Computed values

Cu (copper) (#225), substitutional-interstitial Ag-B pair (Ag on the Cu site), 108-site supercell, 4.07 Å apart, sharing 1 host neighbour, B beside 6 Cu; r2SCAN (remark: not checked against measurements; the lone B has another site of nearly the same energy); binding energy (positive if they attract): 0.004 eV
CuAl2 (copper dialuminide) (#140), substitutional-interstitial Ru-C pair (Ru on the Cu site), θ phase structure, 96-site supercell; PBEsol on rescaled r2SCAN geometries (remark: not checked against measurements); binding energy (of the most stable configuration found, positive if they attract): 0.228 eV
Ru (ruthenium metal) (#194), defect pair formed by two off-centre Cl-on-Ru substitutionals, 96-site supercell, 2.84 Å apart, on lattice sites 2.71 Å apart, sharing no host neighbours, each Cl beside 3 Ru; r2SCAN (remark: this method missed its lab check on indium's pairs in Cu and Ag; may include binding to the vacancy beside Cl); binding energy (positive if they attract): 1.143 eV
Mo (molybdenum) (#229), pair of hydrogen interstitials, 108-site supercell, 3.14 Å apart, sharing no host neighbours, each H beside 4 Mo; PBEsol on rescaled r2SCAN geometries (remark: not checked against measurements); binding energy (positive if they attract): 0.022 eV
RuAl (ruthenium aluminide) (#221), substitutional-interstitial Mn-O pair (Mn on the Al site), CsCl type structure, 108-site supercell, 4.50 Å apart, sharing no host neighbours, O beside 2 Al and 3 Ru; RPBE on rescaled r2SCAN geometries (remark: not checked against measurements; the lone Mn would take another site where the host is poor in Ru); binding energy (positive if they attract): 0.026 eV
Co (cobalt) (#225), substitutional-interstitial Ru-O pair (Ru on the Co site), 108-site supercell, 3.97 Å apart, sharing 1 host neighbour, O beside 6 Co, parallel moments; PBEsol on rescaled r2SCAN geometries (remark: not checked against measurements); binding energy (positive if they attract): -0.002 eV